Compound & Space group & System & Functional & Remark & Calculated minimum direct band gap [eV] \\
\hline
ordered Sn$_{0.25}$Ge$_{0.25}$Si$_{0.5}$O$_{2}$ & #35 & +3.6% uniaxial strain along [100], other dimensions held & rSCAN & - & 2.741 \\
Ga4N3P & P-6m2 & - & rev-vdW-DF2 & doubtful: the gap is so narrow that the bands may be crossed or inverted & 0.046 \\